Simulation summary

| compound | space group | functional | elastic constant (C44) [GPa] | elastic constant (C55) [GPa] | elastic constant (C66) [GPa] |
|---|---|---|---|---|---|
| V4Mo3Ru | Pmmm | r²SCAN | 148 | 70.5 | 80.0 |